Calculated properties

* near-interfacial O_i defect in an a-ZrO2/a-Al2O3 stack, inside the amorphous Al2O3 film, 2.6 Å off interface 2, +2 state bonded to 2 aluminum and 1 oxygen, -2 state bonded to 3 aluminum: HISS (remark: one site in one model; the same calculation in HSE06 missed its lab check) transition level above valence band of amorphous ZrO2 (+2/0) 1.58 eV